crystal & space group & method & refractive index along the a axis at 589 nm & n (E ∥ b, λ = 589 nm) & index of refraction along c at a wavelength of 589 nm \\
\hline
Ag1 Br4 K2 Rb1 & No. 63 & r²SCAN+rVV10 shifted to the HSE06 gap & 1.74 & 1.73 & 1.71 \\